Simulation summary

Calculations on MgYScAu2 (I-4m2) with SevenNet-0 (machine-learned potential) yield a ΔH_f of -0.64 eV per atom. Calculations on Al1 In3 N3 Sb1 (Cm) with DFT-LDA yield a ΔH_f of -0.20 eV per atom. With r2SCAN meta-GGA, we obtain for ScCuSTe (C2/m) a ΔH_f of -1.21 eV per atom. With DFT (PBEsol), we obtain for C3 Nb1 Ti1 W1 (Cm) a ΔH_f of -0.20 eV per atom. With SevenNet-0+D3(BJ) (machine-learned potential), we obtain for SbOCl (P4/nmm) (remark: doubtful: it relaxed to a cell whose proportions differ from the given one's by over 8%) a ΔH_f of -1.32 eV per atom. When SbOCl (P21/c) is measured, the formation enthalpy is -374 kJ/mol (298.15 K). Calculations on ZrIrPdAl (F-43m) with r2SCAN meta-GGA yield a ΔH_f of -0.91 eV per atom. With HSE06 hybrid DFT, we obtain for Be1 Cu2 S4 Si1 (I4̄2m) (remark: doubtful: it includes the strain energy of another functional's geometry) a ΔH_f of -0.70 eV per atom. With DFT (PBEsol), we obtain for Cd1 Nb1 Pt2 (P4/mmm) a ΔH_f of -0.57 eV per atom. With DFT-LDA, we obtain for ordered GeS₀.₅Se₀.₅Te (P3m1) a ΔH_f of -0.08 eV per atom. With r2SCAN meta-GGA, we obtain for InGaY4N6 (Cm) a ΔH_f of -1.24 eV per atom. Calculations on AlTe (R3m) with RPA@r2SCAN yield a ΔH_f of -0.56 eV per atom. With SevenNet-0 (machine-learned potential), we obtain for C1 Cs1 F1 O3 Sn1 (P6̄m2) a ΔH_f of -1.76 eV per atom. Calculations on Ca1 In5 Zn1 (P4/mmm) with AM05 yield a ΔH_f of -0.17 eV per atom. With HSE06 hybrid DFT, we obtain for As2 Ba1 Pd1 (Cmcm) a ΔH_f of -0.94 eV per atom. Calculations on O9 Sr3 Ti2 Zr1 (P3̄m1) with HSE06 hybrid DFT yield a ΔH_f of -3.31 eV per atom. Calculations on B1 Cu1 Pt2 (Imma) with HSE06 hybrid DFT yield a ΔH_f of -0.13 eV per atom. With PET-OMAD-S (machine-learned potential), we obtain for Zn7SeS5Te (Cm) a ΔH_f of -0.72 eV per atom. Calculations on Ga3 In2 P3 Te3 (Pmm2) with HSE06 hybrid DFT (remark: doubtful: it includes the strain energy of another functional's geometry) yield a ΔH_f of -0.40 eV per atom. Calculations on MgNiCuSn (F-43m) with HSE06 hybrid DFT yield a ΔH_f of -0.24 eV per atom. Calculations on L12 Pt₃Pb with PET-MAD-S 1.6 (machine-learned potential) yield a ΔH_f of -0.13 eV per atom. With DFT-LDA, we obtain for Mo1 Nb1 S2 Se2 (P6̄m2) (remark: doubtful: it includes the strain energy of another functional's geometry) a ΔH_f of -0.95 eV per atom. With PBEsol+D3, we obtain for stannite copper cadmium germanium selenide (I4̄2m) (remark: doubtful: it includes the strain energy of another functional's geometry) a ΔH_f of -0.30 eV per atom. With r2SCAN+SOC, we obtain for Cd2 Cs2 S1 Se2 (C2/m) (remark: doubtful: it includes the strain energy of another functional's geometry) a ΔH_f of -1.11 eV per atom. With r2SCAN meta-GGA, we obtain for Au6 In1 (P4/mmm) a ΔH_f of -0.01 eV per atom. With DFT (PBEsol), we obtain for Co2 Mo1 (Fd3̄m) a ΔH_f of 0.00 eV per atom. Calculations on Cu1 Nb1 Ni1 Ru1 (Pmmm) with vdW-DF2 yield a ΔH_f of -0.17 eV per atom. Calculations on F5 Sr1 Zn1 (C2/c) with HSE06 hybrid DFT yield a ΔH_f of -2.61 eV per atom. Calculations on Al2 Ge1 Mn2 (P3̄m1) with RPA@PBEsol (remark: doubtful: it includes the strain energy of another functional's geometry) yield a ΔH_f of -0.16 eV per atom. With MACE-MPA-0+D3(BJ) (machine-learned potential), we obtain for S3 Se3 Ti1 Zr2 (P3m1) a ΔH_f of -1.41 eV per atom. Calculations on Al2 Ga1 V3 Zn6 (C2/m) with PET-OMat-S (machine-learned potential) yield a ΔH_f of -0.14 eV per atom. Calculations on Ge1 Si1 W1 Zr1 (Pmm2) with DFT (PBEsol) yield a ΔH_f of -0.23 eV per atom. Calculations on Pb8SSe3Te4 (R-3m) with PET-MAD-S 1.6 (machine-learned potential) yield a ΔH_f of -0.59 eV per atom.